## Ca$_8$Al$_2$Ge in #71
r²SCAN results
V/N: 30.9 Å^3/atom

## WFe4Ni15 in P4/mmm
r²SCAN results
V/N: 11.0 Å^3/atom

## Li$_7$N$_2$Br in #65
r²SCAN results
V/N: 13.1 Å^3/atom

## Er$_2$ReC$_2$ in #62
r²SCAN results
V/N: 16.0 Å^3/atom

## C$_{24}$H$_{24}$N$_{10}$O$_2$Pd in #2
r2SCAN+rVV10 results
V/N: 9.3 Å^3/atom

## Ni$_2$RhPt$_6$ in #12
r²SCAN results
V/N: 14.4 Å^3/atom

## Sc$_5$Pd$_4$Zn in #123
r²SCAN results
V/N: 18.0 Å^3/atom

## Ba2ScMoO6 in P42/mnm
r2SCAN+U results
V/N: 13.8 Å^3/atom